| Compound | Space group | Case | Theory | Remark | Result |
|---|---|---|---|---|---|
| ZnCdSn4O6 | Pm | - | MACE-MPA-0 (machine-learned potential) | - | volume 20 Å³/atom |
| Ba2SrGaO | P4/mmm | - | HSE | - | elastic constant C33 69.28 GPa; elastic constant C44 25.70 GPa; νH 0.239; polycrystalline longitudinal elastic wave velocity vl 3.630 km/s; speed of sound (shear waves, polycrystal) 2.126 km/s; θD from the mean sound velocity 224.3 K |
| CdHgZn4O6 | P3m1 | - | HSE | doubtful: it includes the strain energy of another functional's geometry | E_form -1.2 eV per atom |
| HfTiNi2Si2 | R3m | (0001) biaxial strain, ε = -1.5% | LDA | - | theoretical band gap 0.7 eV |